Calculated properties

| formula | system | theory | remark | result |
|---|---|---|---|---|
| aqueous-phase scission of the germanium–oxygen bond in GeF₃-OGe(OH)₃ (a molecular model for GeO₂) by HCl | 3 further explicit waters, etchant at 1 mol/L, its parts already together, associative path | PBE0-D3(BJ)/SMD//B3LYP-D4 | this method missed its lab check | Gibbs energy of the reactant complex relative to the separated reactants (25 °C) 6.1 kJ/mol; Gibbs energy of the first intermediate relative to the separated reactants (adduct, 25 °C) -9.7 kJ/mol; Gibbs energy of the second transition state relative to the separated reactants (Ge-Cl forms, 25 °C) 4.6 kJ/mol; Gibbs energy of the second intermediate relative to the separated reactants (adduct, 25 °C) -25.3 kJ/mol; Gibbs energy of the third intermediate relative to the separated reactants (adduct, 25 °C) -30.8 kJ/mol; Gibbs energy of the fourth transition state relative to the separated reactants (H transfer, 25 °C) -20.0 kJ/mol |
| Si-O bond breaking by OH⁻(aq) in a cluster model of hydrogen silsesquioxane (SiH₂(OH)-OSiH₃) | 3 further explicit waters, etchant at 1 mol/L, associative path | r2SCAN-D4/SMD//B3LYP-D4 | this method missed its lab check | Gibbs energy of the reactant complex relative to the separated reactants (25 °C) -18.0 kJ/mol; Gibbs energy of the first transition state relative to the separated reactants (Si-O forms and 2 H transfers, 25 °C) 25.9 kJ/mol; Gibbs energy of the intermediate relative to the separated reactants (adduct, 25 °C) 5.1 kJ/mol; Gibbs energy of the second transition state relative to the separated reactants (Si-O breaks, 25 °C) 14.4 kJ/mol; Gibbs energy of the product complex relative to the separated reactants (25 °C) -23.8 kJ/mol |